Simulation summary

When the recoil ejection of Mo from the surface of initially bare Mo(100), then modified (added S: 5.1 per nm²) (kick along the outward normal to the Mo atom, which has 9 Mo-Mo and 2 Mo-S bonds to the surface and lies 1.06 Å below the highest atom, 0.79 nm² cell at 0 K, one trajectory after a recoil of 7.681 eV) is calculated with r²SCAN molecular dynamics, the upward displacement of the Mo atom at 149.39 fs is 3.53 angstrom, the upward displacement of the Mo atom at 196.1 fs is 4.03 angstrom and the upward displacement of the Mo atom at 251.31 fs is 4.52 angstrom.